Computed values

With PBE0-D3(BJ)//ωB97X-D3(BJ), we obtain for the gas-phase dissociation AlMeBr2 → AlMeBr + Br (remark: not checked against measurements) a BDE(0 K) of 4.27 eV. With B2GP-PLYP-D3(BJ)//ωB97X-D3(BJ), we obtain for the gas-phase dissociation GeMe3I → GeMe3 + I (remark: not checked against measurements) a BDE(0 K) of 3.22 eV.